Relaxed structures from a DFT study of interstitial Si in Mg3CdTe4 (P-43m)

They can include metastable forms and reference structures, such as a clean host or a free molecule. Learned potentials proposed many of the starting structures, and made any amorphous part.

A periodic cell (Cd6Mg18SiTe24, charge +2), relaxed in r2SCAN+rVV10:
49
Lattice="6.4584 -6.4584 6.4584 6.4584 -6.4584 -6.4584 6.4584 12.9167 0" pbc="T T T"
Te 11.261 4.792 -4.908
Te 8.058 -4.842 -4.769
Te 8.074 1.624 -4.839
Mg 6.287 -2.997 -3.493
Mg 9.895 -6.583 -3.41
Mg 9.698 6.438 -3.357
Mg 9.733 -0.001 -3.311
Mg 12.89 3.216 -3.345
Te 8.044 -7.956 -1.751
Si 7.908 -4.91 -1.829
Te 8.074 -1.713 -1.753
Te 4.983 -4.855 -1.743
Te 11.245 -4.809 -1.74
Te 14.527 -1.663 -1.662
Te 11.312 1.626 -1.693
Te 4.802 1.65 -1.678
Te 8.141 4.867 -1.683
Cd 12.971 -6.4 -0.102
Mg 16.118 -3.271 -0.055
Mg 3.244 -3.245 -0.095
Cd 6.474 0.018 -0.106
Mg 9.659 3.176 -0.091
Mg 16.109 3.252 -0.113
Mg 9.79 -3.139 -0.014
Cd 12.944 0.014 -0.043
Mg 3.272 3.271 -0.011
Cd 6.492 6.47 -0.046
Cd 12.767 6.264 0.2
Te 11.155 -7.943 1.433
Te 8.075 -4.813 1.476
Te 4.924 -1.727 1.478
Te 11.324 -1.598 1.623
Te 8.096 1.578 1.568
Te 14.575 1.685 1.575
Te 4.864 4.838 1.582
Te 8.146 8.108 1.578
Te 11.159 4.695 1.713
Mg 6.492 3.237 3.126
Mg 9.661 -6.397 3.173
Mg 6.485 -3.248 3.184
Mg 12.941 -3.202 3.219
Mg 9.695 -0.007 3.21
Mg 12.935 3.187 3.247
Mg 9.646 6.465 3.25
Te 8.119 -8.063 4.771
Te 4.843 -4.809 4.785
Te 8.094 -1.667 4.792
Te 11.284 1.609 4.807
Cd 12.871 6.405 6.405

A periodic cell (Cd6Mg18SiTe24, charge +4), relaxed in r2SCAN+rVV10 with forces of up to 0.13 eV/Å left:
49
Lattice="6.4584 -6.4584 6.4584 6.4584 -6.4584 -6.4584 6.4584 12.9167 0" pbc="T T T"
Cd 6.343 -6.329 -6.307
Te 11.447 4.719 -4.805
Te 8.061 -4.668 -4.677
Te 8.142 1.667 -4.735
Mg 9.752 6.287 -3.35
Mg 9.791 -0.018 -3.316
Si 6.57 -3.201 -3.198
Mg 13.068 3.099 -3.22
Mg 6.487 3.297 -3.219
Mg 9.764 -6.421 -3.11
Te 5.068 -4.705 -1.723
Te 8.013 -1.708 -1.732
Te 11.339 1.592 -1.668
Te 8.176 4.85 -1.652
Te 8.205 -8.146 -1.634
Te 11.364 -4.769 -1.637
Te 14.694 -1.689 -1.62
Te 4.855 1.74 -1.563
Cd 13.228 -6.226 -0.187
Cd 12.841 -0.209 -0.183
Mg 16.25 3.094 -0.128
Mg 9.719 3.174 -0.085
Mg 9.757 -3.258 -0.011
Mg 16.227 -3.282 0.039
Cd 6.443 0.063 0
Cd 6.527 6.447 -0.031
Mg 3.26 -3.1 0.149
Mg 3.319 3.395 0.053
Cd 6.715 -6.693 0.198
Te 8.16 -4.809 1.62
Te 11.29 -1.643 1.618
Te 8.18 1.583 1.567
Te 14.591 1.622 1.624
Te 11.255 4.801 1.564
Te 8.217 8.044 1.571
Te 4.862 -1.53 1.675
Te 4.979 4.825 1.673
Te 11.519 -8.184 1.763
Mg 6.515 -3.176 3.188
Mg 9.734 -0.001 3.211
Mg 6.62 3.2 3.196
Mg 12.766 3.202 3.216
Mg 16.116 3.221 3.244
Mg 9.73 6.423 3.214
Mg 9.724 -6.281 3.355
Te 4.953 -4.865 4.729
Te 8.088 -8.064 4.824
Te 8.151 -1.656 4.804
Te 11.304 1.58 4.847

A periodic cell (Cd6Mg18SiTe24), relaxed in r2SCAN+rVV10 with forces of up to 0.14 eV/Å left:
49
Lattice="6.4584 -6.4584 6.4584 6.4584 -6.4584 -6.4584 6.4584 12.9167 0" pbc="T T T"
Si 5.664 -5.649 -5.374
Te 11.191 -1.701 -4.813
Te 8.149 1.733 -4.82
Te 8.099 -4.884 -4.465
Te 11.328 4.847 -4.475
Mg 9.664 0.01 -3.244
Mg 6.426 -3.171 -3.086
Mg 9.736 -6.635 -3.008
Mg 13.089 3.204 -3.037
Mg 9.605 6.49 -3.048
Te 14.603 -1.639 -1.673
Te 11.281 1.611 -1.653
Te 4.735 1.685 -1.667
Te 11.328 -4.813 -1.625
Te 8.101 -1.56 -1.579
Te 8.003 4.8 -1.552
Te 4.856 -4.854 -1.525
Te 14.777 4.593 -1.359
Cd 12.897 -0.071 -0.069
Cd 6.433 0.126 -0.06
Cd 6.564 -6.562 -0.04
Cd 13.052 -6.386 -0.045
Mg 9.72 -3.205 -0.029
Mg 9.678 3.194 -0.026
Cd 6.283 6.428 -0.026
Mg 16.236 -3.073 0.081
Mg 3.096 3.119 0.082
Mg 9.694 9.667 0.057
Mg 10.136 -10.106 0.238
Te 4.792 -1.504 1.547
Te 7.936 8.107 1.531
Te 11.473 -8.062 1.583
Te 8.14 -4.825 1.559
Te 11.272 -1.617 1.637
Te 14.556 1.476 1.597
Te 8.086 1.648 1.642
Te 11.284 4.785 1.566
Mg 6.53 -3.086 2.999
Mg 9.563 6.424 3
Mg 9.807 -6.449 3.057
Mg 12.876 3.088 3.062
Mg 12.889 -3.205 3.229
Mg 9.675 0.013 3.235
Mg 6.465 3.239 3.22
Te 4.661 -4.632 4.253
Te 14.807 4.55 4.431
Te 8.122 -1.679 4.81
Te 11.215 1.707 4.822
Cd 6.576 -6.546 5.43

A periodic cell (Cd6Mg18SiTe24, charge -2), relaxed in r2SCAN+rVV10 with forces of up to 0.15 eV/Å left:
49
Lattice="6.4584 -6.4584 6.4584 6.4584 -6.4584 -6.4584 6.4584 12.9167 0" pbc="T T T"
Cd 12.957 6.386 -6.364
Te 8.151 -4.95 -4.746
Te 11.267 4.782 -4.719
Te 11.251 -1.418 -4.585
Te 7.885 1.731 -4.61
Mg 9.629 6.49 -3.256
Mg 6.507 -3.34 -3.242
Mg 12.965 -3.079 -3.072
Mg 9.579 0.151 -3.088
Mg 12.936 3.251 -3.05
Mg 6.279 3.064 -2.647
Te 8.243 -8.034 -1.779
Te 11.259 -4.822 -1.734
Te 8.231 -1.831 -1.673
Te 11.213 8.091 -1.669
Te 8.101 4.935 -1.56
Te 11.378 -11.328 -1.539
Te 14.583 -1.509 -1.469
Te 11.18 1.737 -1.476
Te 8.049 11.111 -1.528
Cd 12.833 6.235 -0.261
Cd 6.372 -0.415 -0.216
Si 5.636 1.972 -0.249
Mg 16.092 3.248 -0.078
Cd 12.823 -6.331 0.039
Mg 9.762 -3.347 0.105
Cd 12.774 0.026 0.118
Cd 6.452 6.48 0.122
Mg 9.737 9.622 0.135
Mg 16.035 -3.24 0.174
Mg 3.296 3.267 0.204
Mg 9.506 3.251 0.176
Te 7.905 -4.996 1.4
Te 11.318 -8.195 1.614
Te 14.496 1.696 1.645
Te 11.263 4.825 1.679
Te 4.96 -1.918 1.827
Te 11.309 -1.679 1.782
Te 8.083 8.09 1.769
Mg 4.449 0.818 1.934
Te 8.079 1.636 1.891
Mg 9.373 -6.811 2.976
Mg 12.812 3.173 3.306
Mg 9.749 6.486 3.31
Mg 6.763 -3.384 3.398
Mg 9.682 -0.04 3.36
Te 10.227 -4.621 4.234
Te 11.212 1.643 4.984
Te 8.075 -1.533 5.061

A periodic cell (Cd6Mg18SiTe24, charge -1, atomic moments summing to 0.4 μB), relaxed in r2SCAN+rVV10:
49
Lattice="6.4584 -6.4584 6.4584 6.4584 -6.4584 -6.4584 6.4584 12.9167 0" pbc="T T T"
Cd 12.812 6.34 -6.386
Te 7.814 -4.817 -4.758
Te 11.187 4.723 -4.762
Te 11.226 -1.396 -4.712
Mg 10.032 -6.167 -3.793
Mg 12.978 3.31 -3.151
Mg 9.613 6.412 -3.212
Mg 6.282 -3.219 -3.148
Mg 9.66 0.195 -3.134
Te 4.311 2.067 -1.94
Te 8.284 -7.945 -1.822
Te 8.192 -1.739 -1.75
Te 11.27 -4.788 -1.691
Te 14.492 -1.712 -1.723
Te 11.312 1.75 -1.559
Te 11.185 8.025 -1.595
Te 17.704 1.551 -1.536
Te 8.074 4.78 -1.528
Te 8.106 11.244 -1.527
Cd 6.553 -6.517 -0.151
Mg 9.631 -9.624 -0.061
Cd 12.959 -0.007 -0.078
Cd 12.793 -6.403 0.011
Mg 9.723 -3.255 0.01
Mg 16.059 -3.258 -0.02
Cd 6.727 -0.343 0.087
Cd 6.498 6.496 0.079
Mg 9.702 9.62 0.114
Mg 9.717 3.227 0.16
Mg 3.096 3.323 0.323
Si 5.14 1.496 0.476
Te 8.055 -4.845 1.574
Te 11.301 -1.58 1.591
Te 14.554 1.637 1.61
Te 11.385 4.882 1.644
Te 11.197 -8.067 1.662
Te 14.453 -4.793 1.668
Te 8.094 8.08 1.749
Te 4.944 -1.96 1.785
Te 8.359 1.554 1.849
Mg 6.376 3.14 2.983
Mg 9.558 -6.495 3.22
Mg 12.882 -3.152 3.242
Mg 12.946 3.228 3.247
Mg 9.711 6.41 3.264
Mg 6.57 -3.387 3.437
Mg 9.811 -0.102 3.44
Te 11.358 1.664 4.91
Te 8.03 -1.584 4.992

A periodic cell (Cd6Mg18SiTe24, charge +1, atomic moments summing to 0.5 μB), relaxed in r2SCAN+rVV10:
49
Lattice="6.4584 -6.4584 6.4584 6.4584 -6.4584 -6.4584 6.4584 12.9167 0" pbc="T T T"
Si 5.462 -5.46 -5.069
Te 11.219 -1.707 -4.828
Te 8.146 1.702 -4.833
Te 8.086 -4.949 -4.714
Te 11.413 4.842 -4.717
Mg 9.692 0.006 -3.265
Mg 9.751 -6.584 -3.102
Mg 6.496 -3.196 -3.12
Mg 13.06 3.177 -3.112
Mg 9.655 6.411 -3.107
Te 14.565 -1.627 -1.678
Te 4.796 1.639 -1.662
Te 11.287 1.625 -1.665
Te 4.864 -4.864 -1.571
Te 11.298 -4.818 -1.636
Te 8.138 -1.591 -1.607
Te 8.059 4.776 -1.58
Te 8.199 -8.191 -1.494
Cd 12.894 -0.035 -0.053
Cd 6.515 -6.51 0.023
Cd 12.998 -6.395 -0.033
Mg 9.727 -3.211 -0.001
Mg 16.167 -3.154 -0.024
Cd 6.471 0.06 -0.043
Mg 3.171 3.188 -0.028
Mg 9.695 3.18 -0.001
Cd 6.35 6.399 -0.026
Mg 9.859 -9.836 0.095
Mg 9.712 9.64 0.05
Te 11.431 -8.102 1.598
Te 8.148 -4.838 1.601
Te 4.819 -1.575 1.562
Te 11.296 -1.619 1.639
Te 14.594 1.502 1.607
Te 8.097 1.622 1.64
Te 11.318 4.761 1.605
Te 8.006 8.069 1.552
Mg 9.605 6.384 3.047
Mg 9.796 -6.466 3.117
Mg 6.54 -3.128 3.062
Mg 12.93 3.107 3.135
Mg 12.912 -3.225 3.221
Mg 9.698 0.005 3.228
Mg 6.463 3.213 3.211
Te 4.711 -4.703 4.436
Te 8.26 -8.256 4.618
Te 8.098 -1.642 4.806
Te 11.267 1.663 4.825
Cd 6.502 -6.495 5.659

A periodic cell (Cd6Mg18SiTe24, charge +3, atomic moments summing to 0.6 μB), relaxed in r2SCAN+rVV10 with forces of up to 0.12 eV/Å left:
49
Lattice="6.4584 -6.4584 6.4584 6.4584 -6.4584 -6.4584 6.4584 12.9167 0" pbc="T T T"
Cd 6.398 -6.342 -6.325
Te 8.149 -4.738 -4.753
Te 8.149 1.651 -4.754
Te 11.404 4.754 -4.82
Mg 9.793 -0.006 -3.278
Mg 9.76 6.314 -3.272
Mg 9.788 -6.441 -3.174
Mg 3.249 -3.231 -3.234
Si 6.61 -3.201 -3.21
Mg 13.021 3.147 -3.231
Mg 6.493 3.257 -3.216
Te 8.175 -8.111 -1.675
Te 4.967 -4.788 -1.663
Te 8.108 -1.66 -1.678
Te 11.354 -4.793 -1.633
Te 14.676 -1.676 -1.624
Te 1.661 -1.62 -1.637
Te 11.343 1.621 -1.641
Te 4.865 1.681 -1.595
Te 8.155 4.819 -1.638
Mg 9.774 -9.74 -0.128
Cd 13.162 -6.29 -0.138
Cd 12.864 -0.173 -0.149
Mg 16.215 -3.275 0.028
Mg 9.773 -3.235 -0.003
Cd 6.481 0.039 0
Mg 9.716 3.188 -0.039
Mg 3.334 3.331 0.026
Cd 6.528 6.442 -0.017
Cd 6.677 -6.624 0.136
Mg 3.282 -3.188 0.125
Te 8.143 -4.781 1.611
Te 4.881 -1.582 1.646
Te 11.315 -1.635 1.644
Te 8.161 1.602 1.607
Te 14.607 1.625 1.623
Te 11.285 4.819 1.583
Te 8.177 8.052 1.612
Te 11.409 -8.106 1.667
Te 4.946 4.825 1.662
Mg 6.513 -3.186 3.212
Mg 9.729 0.002 3.225
Mg 6.577 3.216 3.214
Mg 12.805 3.208 3.221
Mg 9.736 6.436 3.222
Mg 9.732 -6.311 3.266
Te 4.931 -4.851 4.764
Te 8.157 -1.659 4.819
Te 11.316 1.591 4.847

A periodic cell (Cd6Mg18SiTe24, charge +3, atomic moments summing to 0.5 μB), relaxed in r2SCAN+rVV10 with forces of up to 0.10 eV/Å left:
49
Lattice="6.4584 -6.4584 6.4584 6.4584 -6.4584 -6.4584 6.4584 12.9167 0" pbc="T T T"
Te 11.188 -1.653 -4.856
Te 8.044 -4.856 -4.784
Te 8.038 1.566 -4.824
Te 11.286 4.837 -4.835
Mg 9.609 -6.486 -3.204
Mg 6.434 -3.26 -3.202
Mg 12.689 -3.265 -3.213
Mg 9.611 -0.046 -3.237
Mg 6.447 3.155 -3.237
Mg 12.872 3.249 -3.243
Mg 9.721 6.441 -3.234
Te 14.569 -1.708 -1.689
Te 11.283 1.564 -1.715
Te 8.053 4.825 -1.71
Te 11.221 -4.897 -1.597
Te 8.111 -1.69 -1.602
Te 1.648 -1.617 -1.606
Te 17.736 1.628 -1.615
Te 4.802 1.66 -1.606
Te 14.529 4.732 -1.611
Te 11.218 8.088 -1.599
Cd 6.652 -6.279 -0.19
Cd 6.235 -0.232 -0.174
Mg 9.658 3.184 -0.203
Mg 9.741 -9.676 0.024
Cd 12.876 -6.52 -0.001
Mg 9.645 -3.314 0.03
Mg 3.223 -3.195 0.025
Mg 3.138 3.159 0.019
Cd 12.772 0.117 0.136
Mg 16.112 -3.256 0.177
Cd 6.583 6.271 0.153
Te 11.3 -1.726 1.604
Te 14.603 1.593 1.604
Te 8.039 8.132 1.608
Te 11.289 -8.114 1.677
Te 8.077 -4.863 1.708
Te 4.79 -1.649 1.712
Te 8.135 1.67 1.695
Te 11.185 4.713 1.684
Mg 6.436 -3.254 3.25
Mg 9.685 -0.213 3.227
Si 9.665 3.196 3.243
Mg 13.099 3.221 3.228
Mg 9.67 6.616 3.216
Mg 9.717 -6.487 3.251
Te 8.06 -1.681 4.845
Te 11.223 1.662 4.774
Cd 6.461 -6.451 6.456

A periodic cell (Cd6Mg18SiTe24, charge +2), relaxed in r2SCAN+rVV10:
49
Lattice="6.4584 -6.4584 6.4584 6.4584 -6.4584 -6.4584 6.4584 12.9167 0" pbc="T T T"
Te 8.193 -4.991 -4.959
Te 11.223 -1.711 -4.783
Te 8.081 1.601 -4.84
Te 11.276 4.833 -4.76
Mg 6.596 -3.444 -3.441
Mg 9.707 -6.542 -3.269
Mg 9.642 -0.009 -3.258
Mg 6.508 3.215 -3.246
Mg 12.841 3.18 -3.161
Mg 9.648 6.485 -3.23
Mg 12.893 -3.196 -3.13
Te 11.269 -4.913 -1.66
Te 14.576 4.775 -1.667
Te 4.89 -4.751 -1.592
Te 7.951 -1.694 -1.576
Te 14.558 -1.649 -1.564
Te 4.897 1.522 -1.622
Te 11.221 1.545 -1.591
Te 8.085 4.833 -1.614
Te 8.101 11.221 -1.628
Si 5.135 -1.732 -1.374
Cd 6.532 -6.517 0
Cd 12.945 -6.495 -0.014
Mg 9.721 -3.324 0.02
Mg 16.16 -3.236 0.046
Cd 12.912 -0.034 0.044
Mg 3.247 3.195 -0.043
Mg 16.144 3.189 0.006
Mg 9.728 3.266 -0.021
Cd 6.398 6.388 0.036
Mg 9.431 9.486 0.068
Cd 6.647 0.301 0.259
Te 4.895 -1.739 1.468
Te 8.153 -4.907 1.634
Te 11.262 -1.693 1.647
Te 14.541 1.633 1.631
Te 11.306 4.85 1.624
Te 11.353 -8.171 1.654
Te 8.26 1.768 1.831
Te 7.989 7.968 1.759
Mg 9.701 -6.543 3.21
Mg 6.533 -3.34 3.211
Mg 12.891 3.194 3.202
Mg 9.775 -0.051 3.316
Mg 9.696 6.396 3.28
Te 4.828 -4.825 4.804
Te 8.089 -1.687 4.797
Te 11.313 1.641 4.878
Cd 12.839 6.385 6.415

A periodic cell (Cd6Mg18SiTe24, charge +2), relaxed in r2SCAN+rVV10:
49
Lattice="6.4584 -6.4584 6.4584 6.4584 -6.4584 -6.4584 6.4584 12.9167 0" pbc="T T T"
Cd 12.882 6.423 -6.434
Te 8.104 1.59 -4.766
Te 11.3 4.791 -4.82
Te 8.013 -4.732 -4.721
Mg 6.199 -2.905 -3.516
Mg 9.784 -0.047 -3.282
Mg 12.908 3.159 -3.273
Mg 9.756 6.465 -3.286
Mg 9.733 -6.459 -3.233
Mg 6.555 3.25 -3.152
Te 5.006 -4.749 -1.659
Te 11.288 -4.74 -1.684
Si 7.839 -4.558 -1.724
Te 14.498 4.855 -1.702
Te 8.052 -1.74 -1.643
Te 14.584 -1.664 -1.609
Te 1.675 -1.562 -1.628
Te 11.317 1.569 -1.627
Te 4.827 1.653 -1.634
Te 8.209 4.877 -1.616
Cd 12.982 -6.371 -0.08
Mg 16.097 3.229 -0.078
Mg 16.146 -3.267 0.035
Mg 3.247 -3.171 0.005
Cd 6.404 0.023 0.032
Cd 13.005 0.007 0.016
Mg 9.715 3.177 -0.027
Mg 3.276 3.27 0.029
Cd 6.525 6.477 -0.017
Mg 9.905 -3.153 0.139
Cd 12.871 6.221 0.163
Te 11.085 -7.851 1.427
Te 8.023 -4.73 1.522
Te 4.818 -1.616 1.647
Te 8.137 1.568 1.603
Te 4.912 4.816 1.606
Te 8.171 8.099 1.614
Te 11.403 -1.57 1.74
Te 14.604 1.684 1.66
Te 11.214 4.73 1.737
Mg 9.621 -6.327 3.214
Mg 6.554 3.243 3.171
Mg 6.438 -3.178 3.259
Mg 9.729 0.018 3.282
Mg 12.959 3.219 3.301
Mg 9.685 6.47 3.284
Te 4.859 -4.813 4.844
Te 8.116 -1.642 4.837
Te 11.312 1.643 4.869

A periodic cell (Cd6Mg18SiTe24, charge +1, atomic moments summing to 0.5 μB), relaxed in r2SCAN+rVV10 with forces of up to 0.15 eV/Å left:
49
Lattice="6.4584 -6.4584 6.4584 6.4584 -6.4584 -6.4584 6.4584 12.9167 0" pbc="T T T"
Te 8.16 -4.992 -4.792
Te 11.349 4.778 -4.778
Te 8.142 1.768 -4.715
Mg 6.553 -3.392 -3.227
Mg 9.685 -0.036 -3.223
Mg 12.963 3.161 -3.197
Mg 6.396 3.294 -3.156
Mg 9.718 6.382 -3.199
Mg 9.794 -6.53 -3.111
Te 11.162 -4.474 -1.751
Te 7.992 -1.596 -1.676
Te 4.764 1.6 -1.676
Te 8.178 11.187 -1.693
Te 14.525 -1.627 -1.599
Te 11.274 1.592 -1.632
Te 14.61 4.73 -1.567
Te 8.096 4.807 -1.589
Te 11.307 8.041 -1.633
Si 11.74 -8.012 -1.102
Cd 12.924 -5.855 -0.042
Mg 16.18 -3.169 0.011
Mg 9.557 -3.096 0.038
Cd 6.384 0.008 -0.005
Cd 12.842 -0.049 0.038
Mg 16.11 2.979 0.02
Mg 9.678 3.168 0.003
Cd 12.896 6.359 -0.019
Cd 6.474 6.513 -0.044
Mg 9.735 9.637 0.016
Cd 6.554 12.758 -0.006
Mg 3.218 3.116 0.064
Te 4.77 4.887 1.524
Te 11.364 -8.239 1.571
Te 8.108 -4.903 1.568
Te 8.015 1.634 1.63
Te 11.28 4.75 1.629
Te 8.123 8.062 1.636
Te 4.874 -1.692 1.667
Te 11.178 -1.614 1.72
Te 14.514 1.508 1.698
Mg 6.471 3.399 3.112
Mg 9.692 -6.511 3.152
Mg 6.453 -3.416 3.198
Mg 12.908 3.174 3.229
Mg 9.675 6.373 3.205
Mg 9.58 0.053 3.261
Te 11.227 1.64 4.827
Te 11.327 7.898 4.844
Te 8.001 -1.71 4.91

A periodic cell (Cd6Mg18SiTe24, charge +1, atomic moments summing to 0.4 μB), relaxed in r2SCAN+rVV10 with forces of up to 0.12 eV/Å left:
49
Lattice="6.4584 -6.4584 6.4584 6.4584 -6.4584 -6.4584 6.4584 12.9167 0" pbc="T T T"
Te 11.23 -1.516 -4.875
Te 11.284 4.744 -4.859
Te 8.147 -4.845 -4.791
Mg 9.736 -6.835 -3.319
Mg 6.453 -3.065 -3.265
Mg 12.858 -3.096 -3.311
Mg 9.627 0.159 -3.339
Mg 12.908 3.091 -3.325
Mg 9.706 6.385 -3.273
Si 8.33 -4.896 -1.987
Te 4.944 -4.895 -1.756
Te 11.16 -4.786 -1.776
Te 1.698 -1.646 -1.677
Te 14.528 -1.596 -1.685
Te 8.043 -1.4 -1.7
Te 11.244 1.646 -1.661
Te 4.723 1.718 -1.682
Te 14.555 4.562 -1.658
Te 8.082 4.798 -1.678
Cd 12.83 -6.459 -0.08
Mg 16.115 -3.218 -0.089
Mg 9.636 -3.021 -0.085
Cd 12.939 6.301 -0.063
Cd 6.474 6.477 -0.084
Mg 9.758 9.601 -0.122
Cd 12.908 0.036 -0.045
Cd 6.408 0.185 -0.035
Mg 16.197 3.07 -0.008
Mg 9.663 3.234 -0.02
Mg 3.206 3.339 -0.019
Cd 6.473 12.799 -0.005
Te 8.142 -4.844 1.446
Te 14.431 -4.757 1.502
Te 4.933 -1.727 1.473
Te 8.165 8.055 1.546
Te 11.224 -8.085 1.554
Te 11.252 -1.564 1.599
Te 14.563 1.584 1.646
Te 11.29 4.789 1.614
Te 8.044 1.71 1.657
Mg 6.521 -3.297 3.131
Mg 9.677 -6.429 3.162
Mg 12.859 -3.187 3.18
Mg 9.65 0.044 3.205
Mg 12.947 3.221 3.205
Mg 9.726 6.454 3.204
Te 4.937 -4.875 4.792
Te 8.03 -1.616 4.759
Te 11.277 1.652 4.775

A periodic cell (Cd6Mg18SiTe24), relaxed in r2SCAN+rVV10:
49
Lattice="6.4584 -6.4584 6.4584 6.4584 -6.4584 -6.4584 6.4584 12.9167 0" pbc="T T T"
Te 11.196 4.961 -5.015
Te 8.073 -4.811 -4.848
Te 8.199 1.368 -4.756
Mg 12.881 3.47 -3.408
Mg 9.619 -6.536 -3.302
Mg 9.573 6.441 -3.312
Mg 6.427 -3.275 -3.218
Mg 6.605 2.984 -3.175
Mg 9.897 -0.167 -2.998
Te 10.949 2.213 -1.948
Te 11.295 -5.081 -1.674
Te 17.631 1.717 -1.685
Te 7.931 4.915 -1.674
Te 11.175 8.054 -1.692
Te 14.508 -1.887 -1.581
Te 8.081 -1.751 -1.593
Te 4.819 1.555 -1.613
Te 14.456 4.875 -1.632
Si 11.977 -1.343 -0.853
Mg 9.726 -3.424 -0.09
Cd 12.701 0.927 -0.132
Mg 9.674 -9.561 -0.014
Cd 13.012 -6.579 -0.025
Cd 6.433 -0.108 -0.014
Mg 3.252 3.207 -0.013
Mg 9.483 3.399 0.046
Cd 6.342 6.5 -0.003
Cd 12.764 6.455 0.009
Mg 9.614 9.63 -0.022
Mg 16.137 -3.404 0.099
Te 8.034 -4.908 1.599
Te 4.767 -1.714 1.597
Te 8.112 1.524 1.574
Te 4.874 4.744 1.638
Te 11.311 -8.095 1.651
Te 11.338 -1.997 1.671
Te 14.538 1.859 1.688
Te 11.124 4.892 1.717
Te 7.982 8.101 1.656
Mg 9.768 -0.108 3.107
Mg 9.667 -6.478 3.209
Mg 6.446 -3.26 3.169
Mg 6.413 3.046 3.235
Mg 12.828 3.35 3.286
Mg 9.499 6.476 3.341
Te 8.156 -1.711 4.731
Te 11.223 1.617 4.753
Te 8.062 -8.052 4.853
Cd 6.419 -6.318 6.35

A periodic cell (Cd6Mg18SiTe24, charge -1, atomic moments summing to 0.4 μB), relaxed in r2SCAN+rVV10 with forces of up to 0.12 eV/Å left:
49
Lattice="6.4584 -6.4584 6.4584 6.4584 -6.4584 -6.4584 6.4584 12.9167 0" pbc="T T T"
Te 11.254 -1.639 -4.787
Te 8.136 1.658 -4.749
Te 11.373 4.74 -4.705
Te 8.162 -4.842 -4.597
Mg 12.851 -3.267 -3.176
Mg 6.451 -3.186 -3.193
Mg 9.71 0 -3.171
Mg 9.761 6.445 -3.219
Mg 9.747 -6.458 -3.08
Mg 13.093 3.179 -3.149
Te 8.11 4.813 -1.656
Te 4.808 -4.783 -1.593
Te 14.523 -1.742 -1.567
Te 8.086 -1.592 -1.57
Te 11.359 1.604 -1.619
Te 4.766 1.787 -1.555
Te 8.134 11.209 -1.569
Te 8.089 -8.005 -1.479
Te 11.288 -4.803 -1.479
Si 12.123 -10.72 -0.616
Cd 6.257 6.37 -0.188
Cd 12.994 0.02 0.038
Cd 6.398 0.073 -0.028
Mg 9.714 3.189 -0.047
Cd 6.454 12.839 0.008
Mg 9.871 -9.543 0.087
Cd 12.934 -6.459 0.125
Cd 6.447 -6.348 0.059
Mg 9.633 -3.202 0.097
Mg 16.217 -3.227 0.085
Mg 3.097 3.248 0.127
Mg 9.691 9.65 0.129
Te 7.877 7.97 1.431
Te 4.841 -1.538 1.648
Te 14.678 1.641 1.618
Te 8.052 1.694 1.613
Te 11.354 4.723 1.574
Te 11.29 -1.584 1.655
Te 7.997 -4.722 1.774
Te 11.251 -7.873 1.885
Mg 9.398 6.098 2.91
Mg 12.899 -3.211 3.236
Mg 9.646 0.057 3.185
Mg 13.02 3.2 3.219
Mg 9.578 -6.319 3.411
Mg 6.34 -3.155 3.418
Te 10.367 8.333 4.004
Te 11.224 1.705 4.732
Te 8.129 -1.518 4.869

A periodic cell (Cd6Mg18SiTe24, charge -1, atomic moments summing to 0.4 μB), relaxed in r2SCAN+rVV10:
49
Lattice="6.4584 -6.4584 6.4584 6.4584 -6.4584 -6.4584 6.4584 12.9167 0" pbc="T T T"
Te 8.075 -4.923 -4.887
Te 11.297 4.804 -4.934
Te 10.421 -1.92 -3.943
Mg 9.79 6.492 -3.337
Mg 9.657 -6.439 -3.181
Mg 6.591 -3.209 -3.235
Mg 6.465 3.266 -3.197
Mg 12.9 3.288 -3.244
Mg 9.418 0.339 -2.904
Te 4.793 1.51 -1.793
Te 8.233 4.87 -1.791
Te 4.861 -4.779 -1.684
Te 14.497 -1.625 -1.713
Te 11.346 -4.916 -1.579
Te 14.515 4.848 -1.603
Te 11.322 1.761 -1.531
Te 7.9 -1.541 -1.414
Mg 9.704 -3.206 -0.08
Mg 16.108 -3.218 -0.082
Mg 16.148 3.205 -0.062
Cd 12.975 -6.553 0.015
Mg 3.278 -3.167 -0.045
Cd 12.919 -0.02 -0.013
Mg 3.385 3.123 0.038
Mg 9.608 3.314 0.035
Cd 12.871 6.501 0.005
Cd 6.48 6.533 0.1
Cd 6.312 0.154 0.166
Si 5.746 4.23 0.682
Te 11.328 -8.206 1.589
Te 8.111 -4.804 1.588
Te 14.508 -4.759 1.591
Te 11.299 -1.659 1.609
Te 14.56 1.641 1.592
Te 11.253 4.877 1.649
Te 8.138 8.229 1.628
Te 4.787 -1.63 1.721
Te 8.21 1.56 1.717
Mg 9.693 -6.544 3.074
Mg 6.41 3.187 3.143
Mg 6.523 -3.211 3.236
Mg 12.897 3.227 3.175
Mg 9.635 6.509 3.203
Mg 9.787 -0.073 3.303
Te 8.116 -8.113 4.732
Te 4.84 -4.827 4.771
Te 11.323 1.667 4.821
Te 8.197 -1.714 4.883
Cd 12.931 6.414 6.363
